With r²SCAN, we obtain for CeTh₃Fe₄Si₄ (P4mm) a G of 45 GPa and a Young modulus of 112 GPa.